Relaxed structures from a DFT study of P on Ga's site at the As core of the 30° Shockley partial in GaAs (F-43m)

They can include metastable forms and reference structures, such as a clean host or a free molecule. Learned potentials proposed many of the starting structures, and made any amorphous part.

The defect in the dipole's cell (As288Ga287P), relaxed in r2SCAN:
576
Lattice="21.4436 -19.6645 0.9696 20.3312 19.6645 -0.8532 0 0 16.0337" pbc="T T T"
As 12.499 9.407 -0.363
Ga 28.727 10.244 -0.281
As 17.204 6.138 -0.187
As 24.157 6.127 -0.151
Ga 19.524 6.948 -0.152
Ga 26.462 6.945 -0.202
As 19.498 9.402 -0.16
As 26.432 9.399 -0.203
Ga 14.834 10.216 -0.234
Ga 21.816 10.219 -0.152
As 14.858 12.676 -0.203
Ga 24.223 3.674 -0.1
As 21.82 12.677 -0.111
Ga 17.19 13.488 -0.126
Ga 24.133 13.499 -0.134
As 17.252 15.944 -0.037
As 24.166 15.963 -0.046
Ga 19.582 16.778 -0.006
As 12.997 -0.446 0.061
Ga 12.993 -2.903 0.241
Ga 26.864 -2.86 0.233
As 10.76 -3.869 0.431
As 31.644 -3.59 0.395
Ga 10.737 -6.276 0.458
Ga 31.625 -6.072 0.495
As 8.399 -6.984 0.607
Ga 6.148 -2.886 0.791
Ga 33.999 -2.809 0.865
As 6.285 -0.37 1.049
As 41.212 -0.423 1.115
Ga 3.977 0.448 1.074
Ga 38.924 0.414 1.168
As 4.2 2.894 1.223
As 34.16 -0.366 1.285
Ga 6.562 3.631 1.259
As 6.648 6.098 1.388
As 9.528 -0.522 1.47
Ga 34.486 3.75 1.508
As 34.526 6.192 1.536
Ga 8.988 6.905 1.552
Ga 11.328 10.243 1.616
As 11.439 2.777 1.668
As 32.188 2.998 1.676
As 13.692 6.124 1.713
Ga 29.91 7.006 1.674
As 29.894 9.446 1.696
Ga 13.744 3.669 1.787
As 27.625 6.14 1.792
Ga 16.02 6.945 1.802
As 16.003 9.4 1.784
As 22.971 9.399 1.848
Ga 18.329 10.214 1.841
Ga 25.28 10.218 1.811
As 25.279 12.674 1.85
As 18.44 2.86 1.901
As 25.386 2.857 1.908
Ga 20.752 3.674 1.915
Ga 27.682 3.683 1.85
As 20.687 6.128 1.86
Ga 23 6.944 1.854
As 18.341 12.67 1.881
Ga 20.661 13.489 1.903
As 23.225 -0.42 2.04
As 30.044 -0.409 1.954
Ga 11.735 0.335 1.981
Ga 25.524 0.403 2.005
As 20.705 15.945 1.992
Ga 23.017 16.779 1.983
As 16.283 -0.412 2.087
Ga 18.58 0.41 2.055
As 18.723 -16.787 2.214
Ga 21.033 -15.954 2.183
Ga 21.104 -6.137 2.249
As 21.048 -3.684 2.178
Ga 16.409 -2.864 2.194
Ga 23.36 -2.872 2.184
As 21.103 -13.5 2.253
Ga 16.497 -12.666 2.312
Ga 23.421 -12.68 2.263
As 16.504 -10.217 2.329
As 23.45 -10.226 2.287
Ga 18.812 -9.402 2.286
Ga 25.778 -9.423 2.333
As 18.792 -6.951 2.262
As 25.772 -6.965 2.303
Ga 14.159 -6.145 2.334
As 14.115 -3.693 2.273
As 28.055 -3.684 2.281
Ga 9.579 -2.858 2.325
Ga 30.375 -2.823 2.32
Ga 28.097 -6.141 2.375
Ga 32.168 0.657 2.379
As 30.451 -10.278 2.483
Ga 11.878 -9.427 2.461
As 11.865 -6.983 2.481
As 32.794 -6.943 2.536
Ga 7.252 -6.17 2.634
As 7.306 -3.717 2.719
Ga 35.135 -6.154 2.759
As 35.189 -3.696 2.848
Ga 37.544 -2.891 2.945
As 2.797 -0.42 3.018
Ga 0.518 0.426 3.05
P 7.558 0.262 3.053
As 37.785 -0.437 3.157
Ga 35.503 0.366 3.251
As 7.723 2.696 3.277
As 35.612 2.855 3.462
Ga 10.166 3.499 3.603
As 10.139 6.008 3.587
Ga 33.379 6.995 3.559
As 12.486 9.38 3.647
Ga 31.083 3.852 3.691
As 31.051 6.267 3.681
Ga 12.479 6.897 3.692
Ga 28.742 10.235 3.723
As 14.931 2.852 3.831
As 28.843 2.863 3.841
As 17.194 6.125 3.821
Ga 26.469 6.955 3.802
As 19.494 9.395 3.846
As 26.438 9.408 3.802
Ga 14.821 10.207 3.776
As 14.842 12.673 3.808
As 21.923 2.855 3.928
Ga 17.258 3.671 3.885
Ga 24.225 3.674 3.906
As 24.164 6.129 3.855
Ga 19.517 6.94 3.857
Ga 21.811 10.214 3.855
As 21.819 12.672 3.894
Ga 17.175 13.483 3.887
Ga 24.132 13.496 3.87
As 19.773 -0.416 4.048
Ga 22.067 0.403 4.034
Ga 28.915 0.381 3.978
As 17.227 15.941 3.984
As 24.174 15.958 3.953
Ga 19.553 16.776 4.01
As 12.718 -0.436 4.134
As 26.632 -0.424 4.052
Ga 15.045 0.406 4.054
As 22.167 -16.778 4.185
Ga 17.572 -15.962 4.236
Ga 24.489 -15.936 4.2
As 17.581 -3.688 4.196
As 24.536 -3.696 4.212
Ga 19.882 -2.868 4.171
Ga 26.853 -2.869 4.249
As 17.638 -13.504 4.299
As 24.576 -13.488 4.273
Ga 19.946 -12.681 4.266
Ga 26.916 -12.702 4.335
As 19.966 -10.226 4.287
Ga 15.351 -9.407 4.342
Ga 22.282 -9.41 4.287
As 15.331 -6.959 4.322
As 22.269 -6.956 4.263
Ga 17.634 -6.139 4.267
Ga 24.591 -6.15 4.29
Ga 12.941 -2.879 4.272
As 13.051 -10.234 4.43
As 26.954 -10.238 4.351
As 29.301 -6.944 4.406
As 10.625 -3.618 4.435
As 31.66 -3.589 4.399
Ga 29.288 -9.419 4.457
Ga 10.671 -6.104 4.462
Ga 31.63 -6.072 4.5
As 8.393 -6.981 4.613
Ga 6.149 -2.858 4.737
Ga 34.038 -2.847 4.858
As 6.188 -0.365 4.941
Ga 32.254 0.652 4.862
Ga 3.9 0.452 5.041
As 41.138 -0.423 5.153
Ga 38.852 0.414 5.216
As 4.188 2.89 5.234
As 34.374 -0.433 5.281
Ga 6.554 3.632 5.296
As 6.64 6.103 5.365
Ga 34.508 3.754 5.486
As 34.535 6.194 5.541
As 32.226 2.978 5.64
Ga 8.983 6.903 5.551
Ga 11.326 10.243 5.621
As 11.386 2.771 5.711
As 13.676 6.105 5.728
Ga 29.905 7.012 5.712
As 29.893 9.45 5.717
Ga 13.729 3.644 5.802
Ga 27.674 3.687 5.828
As 27.62 6.144 5.8
Ga 16.01 6.931 5.808
As 15.997 9.39 5.79
Ga 18.325 10.205 5.847
Ga 25.273 10.204 5.818
As 30.244 -0.352 5.948
As 18.444 2.857 5.906
As 25.38 2.857 5.917
Ga 20.755 3.671 5.921
As 20.686 6.124 5.866
Ga 22.998 6.938 5.858
As 22.964 9.391 5.854
As 18.34 12.661 5.885
As 25.26 12.655 5.859
Ga 20.659 13.484 5.907
As 16.302 -0.421 6.027
Ga 18.595 0.407 6.022
Ga 25.489 0.402 6.042
As 20.703 15.94 5.991
Ga 23.015 16.775 5.977
As 23.201 -0.424 6.065
As 18.705 -16.786 6.229
Ga 21.017 -15.951 6.2
As 21.046 -3.687 6.191
Ga 16.415 -2.872 6.187
Ga 23.357 -2.875 6.195
Ga 11.621 0.367 6.224
As 21.096 -13.497 6.266
Ga 16.503 -12.664 6.317
Ga 23.414 -12.672 6.279
As 16.506 -10.216 6.339
As 23.45 -10.219 6.297
Ga 18.814 -9.403 6.297
Ga 25.78 -9.415 6.342
As 18.793 -6.952 6.274
As 25.78 -6.956 6.31
Ga 14.165 -6.16 6.328
Ga 21.104 -6.139 6.26
As 14.124 -3.709 6.254
As 28.079 -3.664 6.285
Ga 30.403 -2.786 6.318
Ga 11.878 -9.431 6.43
As 11.864 -6.988 6.411
Ga 28.108 -6.127 6.381
As 30.449 -10.281 6.485
As 32.788 -6.943 6.545
Ga 7.227 -6.192 6.634
Ga 9.527 -2.997 6.581
As 7.222 -3.746 6.718
Ga 35.128 -6.153 6.779
As 35.171 -3.693 6.884
Ga 37.52 -2.879 6.968
As 2.782 -0.424 7.012
Ga 0.515 0.425 7.047
Ga 7.322 0.446 7
As 9.499 -0.608 7.231
As 37.696 -0.419 7.217
Ga 35.403 0.444 7.342
As 7.751 2.855 7.315
As 35.593 2.902 7.484
Ga 10.153 3.6 7.628
As 10.155 6.076 7.601
Ga 33.373 6.995 7.562
Ga 31.085 3.733 7.677
As 31.07 6.186 7.68
Ga 12.491 6.929 7.703
As 12.495 9.402 7.654
Ga 28.724 10.236 7.73
As 14.952 2.849 7.838
As 28.815 2.887 7.84
As 17.199 6.131 7.828
Ga 26.461 6.941 7.813
As 26.43 9.394 7.811
Ga 14.831 10.212 7.783
As 14.854 12.673 7.814
Ga 29.003 0.441 7.912
As 21.92 2.851 7.939
Ga 17.266 3.68 7.889
Ga 24.224 3.672 7.916
As 24.156 6.125 7.865
Ga 19.52 6.941 7.863
As 19.491 9.394 7.855
Ga 21.808 10.208 7.863
As 21.806 12.663 7.903
Ga 17.185 13.485 7.892
Ga 24.116 13.479 7.878
As 26.705 -0.411 8.029
Ga 15.217 0.409 8.038
Ga 22.035 0.398 8.049
As 17.244 15.941 7.982
As 24.136 15.934 7.96
Ga 19.571 16.776 8.017
As 12.969 -0.465 8.108
As 19.735 -0.417 8.059
As 22.165 -16.78 8.192
Ga 24.488 -15.939 8.216
As 17.57 -3.687 8.204
As 24.547 -3.688 8.218
Ga 19.874 -2.868 8.179
Ga 26.865 -2.861 8.249
Ga 17.57 -15.956 8.254
As 17.636 -13.499 8.311
As 24.575 -13.49 8.282
Ga 19.945 -12.679 8.28
Ga 26.919 -12.711 8.339
As 19.969 -10.224 8.298
Ga 22.285 -9.407 8.299
As 15.32 -6.962 8.331
As 22.275 -6.953 8.272
Ga 17.626 -6.14 8.275
Ga 24.597 -6.144 8.297
Ga 12.993 -2.925 8.273
As 13.032 -10.221 8.432
As 26.954 -10.244 8.355
Ga 15.342 -9.412 8.351
As 29.297 -6.946 8.414
As 31.644 -3.589 8.412
Ga 29.286 -9.421 8.462
Ga 10.733 -6.301 8.466
Ga 31.625 -6.072 8.51
As 10.757 -3.892 8.45
As 8.392 -6.992 8.612
Ga 6.1 -2.9 8.754
Ga 33.999 -2.808 8.884
As 6.125 -0.429 8.927
Ga 3.888 0.45 9.034
As 41.182 -0.426 9.164
Ga 38.903 0.414 9.205
As 4.211 2.892 9.239
As 34.165 -0.366 9.308
Ga 6.576 3.688 9.31
As 6.637 6.143 9.396
Ga 34.486 3.75 9.526
As 34.525 6.193 9.552
Ga 8.985 6.928 9.571
Ga 11.331 10.253 9.632
As 11.433 2.808 9.688
As 32.188 2.998 9.695
As 13.694 6.129 9.732
Ga 29.908 7.004 9.69
As 29.891 9.445 9.712
As 9.58 -0.62 9.767
Ga 13.752 3.673 9.803
As 27.624 6.139 9.809
Ga 16.023 6.946 9.818
As 16.005 9.402 9.801
Ga 25.275 10.206 9.826
As 18.442 2.858 9.916
As 25.386 2.856 9.924
Ga 20.753 3.672 9.93
Ga 27.682 3.681 9.867
As 20.686 6.125 9.876
Ga 22.998 6.939 9.87
As 22.966 9.392 9.863
Ga 18.33 10.214 9.857
As 18.342 12.67 9.897
As 25.268 12.658 9.862
Ga 20.662 13.488 9.92
As 30.045 -0.409 9.971
Ga 11.774 0.39 10.041
Ga 25.525 0.402 10.02
As 20.71 15.944 10.008
Ga 23.024 16.777 9.995
As 16.302 -0.419 10.088
As 23.227 -0.422 10.054
Ga 18.594 0.409 10.061
As 18.715 -16.786 10.237
Ga 21.024 -15.951 10.21
As 21.05 -3.686 10.194
Ga 16.421 -2.872 10.207
Ga 23.362 -2.874 10.2
As 21.1 -13.498 10.276
Ga 16.497 -12.668 10.33
Ga 23.419 -12.676 10.291
As 16.504 -10.219 10.345
As 23.449 -10.223 10.308
Ga 18.812 -9.404 10.304
Ga 25.778 -9.422 10.349
As 18.794 -6.953 10.279
As 25.772 -6.964 10.319
Ga 14.167 -6.164 10.347
Ga 21.105 -6.138 10.266
As 14.131 -3.712 10.287
As 28.055 -3.683 10.297
Ga 30.374 -2.823 10.336
Ga 28.097 -6.14 10.391
Ga 9.562 -3.015 10.387
Ga 32.17 0.657 10.399
As 30.452 -10.261 10.498
Ga 11.883 -9.449 10.469
As 11.874 -7.012 10.481
As 32.796 -6.936 10.552
Ga 7.239 -6.193 10.639
As 7.255 -3.748 10.702
Ga 35.137 -6.15 10.777
Ga 7.495 0.406 10.81
As 35.191 -3.693 10.867
Ga 37.546 -2.89 10.968
As 2.821 -0.422 11.039
Ga 0.539 0.424 11.081
As 37.784 -0.437 11.195
Ga 35.502 0.367 11.281
As 7.805 2.824 11.292
As 35.61 2.858 11.483
Ga 10.186 3.589 11.622
As 10.171 6.073 11.604
Ga 33.378 6.993 11.577
Ga 31.082 3.853 11.708
As 31.049 6.269 11.698
Ga 12.501 6.933 11.71
As 12.5 9.407 11.663
Ga 28.738 10.235 11.74
As 14.942 2.856 11.847
As 17.199 6.129 11.838
Ga 26.468 6.953 11.819
As 26.435 9.405 11.82
Ga 14.833 10.223 11.793
As 14.852 12.685 11.826
As 21.924 2.855 11.945
As 28.841 2.863 11.859
Ga 17.265 3.675 11.901
Ga 24.225 3.673 11.923
As 24.163 6.128 11.872
Ga 19.52 6.942 11.873
As 19.496 9.397 11.863
Ga 21.813 10.214 11.872
As 21.822 12.671 11.911
Ga 17.185 13.491 11.906
Ga 24.135 13.49 11.885
Ga 22.072 0.403 12.048
Ga 28.914 0.381 11.995
As 17.242 15.947 12.003
As 24.184 15.949 11.963
Ga 19.572 16.779 12.031
As 12.796 -0.446 12.126
As 19.779 -0.416 12.061
As 26.63 -0.424 12.07
Ga 15.1 0.409 12.058
As 22.178 -16.779 12.202
Ga 24.507 -15.948 12.22
As 17.587 -3.69 12.212
As 24.536 -3.697 12.231
Ga 19.887 -2.868 12.187
Ga 17.57 -15.961 12.258
As 17.636 -13.503 12.32
As 24.582 -13.494 12.294
Ga 19.946 -12.68 12.288
As 19.966 -10.225 12.308
Ga 22.282 -9.408 12.308
As 15.334 -6.965 12.341
As 22.269 -6.955 12.283
Ga 24.592 -6.151 12.309
Ga 17.636 -6.141 12.283
Ga 12.961 -2.897 12.279
Ga 26.853 -2.869 12.266
Ga 26.917 -12.688 12.36
As 13.051 -10.237 12.449
As 26.954 -10.228 12.371
Ga 15.351 -9.412 12.36
As 29.301 -6.937 12.423
As 10.667 -3.707 12.446
As 31.66 -3.585 12.417
Ga 29.289 -9.411 12.476
Ga 10.691 -6.169 12.472
Ga 31.631 -6.068 12.517
As 8.389 -6.981 12.629
Ga 6.168 -2.892 12.759
Ga 34.038 -2.845 12.877
As 6.396 -0.431 12.894
Ga 32.249 0.654 12.882
Ga 4.085 0.423 12.994
As 41.177 -0.423 13.189
Ga 38.879 0.415 13.246
As 4.25 2.879 13.235
As 34.368 -0.431 13.303
Ga 6.607 3.665 13.294
As 6.655 6.128 13.39
Ga 34.506 3.757 13.506
As 34.532 6.197 13.562
Ga 8.995 6.925 13.573
Ga 11.332 10.255 13.64
As 11.412 2.799 13.71
As 32.224 2.98 13.658
As 13.691 6.122 13.743
Ga 29.903 7.015 13.73
As 29.891 9.453 13.736
Ga 13.743 3.662 13.818
Ga 27.672 3.687 13.845
As 27.619 6.144 13.818
Ga 16.021 6.944 13.826
As 16.007 9.401 13.807
Ga 25.275 10.207 13.837
As 18.447 2.861 13.924
As 25.379 2.857 13.934
Ga 20.757 3.674 13.939
As 20.689 6.127 13.884
Ga 23 6.94 13.876
As 22.967 9.394 13.872
Ga 18.334 10.214 13.865
As 18.352 12.67 13.903
As 25.265 12.659 13.878
Ga 20.674 13.494 13.925
As 16.327 -0.418 14.045
As 30.24 -0.352 13.966
Ga 18.612 0.411 14.039
As 20.734 15.951 14.01
Ga 23.055 16.788 13.992
As 23.198 -0.423 14.084
Ga 25.487 0.402 14.06
As 18.713 -16.785 14.246
Ga 21.027 -15.955 14.216
As 21.045 -3.685 14.21
Ga 16.423 -2.869 14.202
Ga 23.356 -2.874 14.213
Ga 11.698 0.386 14.155
As 21.101 -13.5 14.285
Ga 16.501 -12.662 14.337
Ga 23.421 -12.676 14.296
As 23.452 -10.221 14.316
Ga 18.812 -9.401 14.315
As 25.781 -6.957 14.331
As 18.791 -6.95 14.294
Ga 14.168 -6.161 14.344
Ga 21.102 -6.137 14.279
As 14.134 -3.711 14.27
As 28.078 -3.664 14.303
Ga 30.402 -2.786 14.336
As 16.504 -10.214 14.36
Ga 25.782 -9.417 14.366
As 11.87 -6.998 14.443
Ga 28.108 -6.127 14.4
As 30.456 -10.264 14.505
Ga 11.88 -9.437 14.454
Ga 9.558 -3.043 14.541
As 32.793 -6.934 14.562
Ga 7.233 -6.188 14.665
Ga 35.133 -6.147 14.796
As 7.239 -3.742 14.753
As 35.176 -3.689 14.9
Ga 37.526 -2.878 14.984
As 9.638 -0.656 15.01
As 2.942 -0.414 15.011
Ga 7.465 0.419 15.003
Ga 0.625 0.418 15.057
As 37.699 -0.418 15.231
As 7.79 2.845 15.315
Ga 35.405 0.446 15.358
As 35.595 2.904 15.501
Ga 10.181 3.595 15.647
As 10.167 6.074 15.614
Ga 33.371 7 15.585
Ga 31.084 3.735 15.695
As 31.069 6.188 15.697
Ga 12.497 6.934 15.717
Ga 29.001 0.442 15.93
As 14.958 2.856 15.856
As 28.814 2.888 15.857
Ga 17.268 3.687 15.907
As 26.703 -0.411 16.047
As 21.919 2.853 15.957
As 19.732 -0.413 16.085
Ga 15.235 0.415 16.051
Ga 22.033 0.4 16.071
As 22.191 -16.783 16.201
Ga 24.513 -15.953 16.205
As 17.566 -3.682 16.226
As 24.546 -3.687 16.236
Ga 19.871 -2.864 16.199
Ga 17.573 -15.956 16.269
As 17.636 -13.499 16.328
As 24.589 -13.501 16.294
Ga 19.946 -12.679 16.294
As 19.969 -10.223 16.314
Ga 22.285 -9.406 16.315
As 22.275 -6.952 16.289
Ga 17.622 -6.135 16.294
Ga 24.596 -6.143 16.316
Ga 26.931 -12.72 16.365
As 26.959 -10.251 16.381
Ga 15.339 -9.406 16.371
As 15.316 -6.955 16.355
As 29.298 -6.946 16.434
As 13.03 -10.215 16.46
Ga 29.289 -9.422 16.484
